{"compound": "calcite-type AlBO3", "space_group": "R-3c", "method": "the Bethe-Salpeter equation for an X-ray absorption spectrum (on r2SCAN's bands)", "X-ray absorption cross section at the first maximum of the oxygen K edge from the Bethe–Salpeter equation [Mb]": 0.98}